DFT results

Formula & Space group & Method & Cell volume per atom [Å3/atom] \\
\hline
cobalt aluminide & No. 8 & SevenNet-0 (machine-learned potential) & 12 \\